| compound | method | remark | harmonic Gibbs free energy of adsorption at 10 Pa and 200 °C [eV] | harmonic Gibbs free energy of adsorption at 10 Pa and 300 °C [eV] | harmonic Gibbs free energy of adsorption at 10 Pa and 400 °C [eV] |
|---|---|---|---|---|---|
| NO_ads on ruthenium (0001) | RPBE//rev-vdW-DF2 | the same calculation in rev-vdW-DF2 missed its lab check on binding energies | -0.95 | -0.70 | -0.46 |